{"formula": "V₃SeI₃Br₄", "sg": "P1", "xc": "r2SCAN+U+rVV10", "μ_Se [Bohr magnetons]": -0.11}
{"formula": "thallium strontium manganese bromide (TlSrMn₂Br₈)", "sg": "P-3", "xc": "r2SCAN+U+rVV10", "μ_Mn [Bohr magnetons]": 4.27}
{"formula": "manganese iron cobalt phosphide (MnFeCo₂P₂)", "sg": "Pmc2₁", "xc": "DFT-r2SCAN", "μ_Mn [Bohr magnetons]": 3.23, "μ_Fe [Bohr magnetons]": 0.60}
{"formula": "CaCrIn5", "sg": "P4/mmm", "xc": "DFT-r2SCAN", "μ_Ca [Bohr magnetons]": -0.05, "μ_Cr [Bohr magnetons]": 3.58}